monoclinic Ba2 La1 Nb1 O6 (space group C2/m); r2SCAN meta-GGA; computed electronic band gap: 3.60 eV
LiNbO3-type InFeO₃, +2% biaxial strain parallel to (112̄0); DFT (PBEsol) (remark: not the ground state); computed electronic band gap: 0.00 eV
HfZrO4 (space group P-4m2); DFT (PBEsol); computed electronic band gap: 4.22 eV
Ba2AuSbS4 (space group Pmmm); DFT (PBE) (remark: doubtful: it relaxed to a cell whose proportions differ from the given one's by over 8%); computed electronic band gap: 0.00 eV